We ran GGA-PBEsol on CuAlCr4S8 [F-43m] ((001) biaxial strain, ε∥ = +1.5%, ε⊥ = 0) and found that its net spin moment is 0.86 μB/atom.

When WSeTe [P-6m2] is calculated with HSE06@PBE, the calculated direct band gap is 1.218 eV.